Calculated properties

| Compound | Symmetry | System | Theory | r²SCAN adsorption energy of F [eV] |
|---|---|---|---|---|
| C4HfZr4(001) | C2/m | slab: large | r2SCAN | -3.466 |
| Zr3Se | P42/n | (110) surface | r2SCAN | -2.862 |